With rigid-ion Morse (force field), we obtain for MgZrSi₂O₇ (space group No. 5) (remark: without LO-TO splitting) a highest zone-center phonon of 1024 cm⁻¹.